DFT results

Task: estimate the DFT-PBEsol result for Hf3ZrFe8 (R3m).
Answer: ΔHf -0.35 eV per atom

Task: estimate the DFT (LDA) result for BaRh3Cu2 (P6/mmm).
Answer: ΔHf 0.01 eV per atom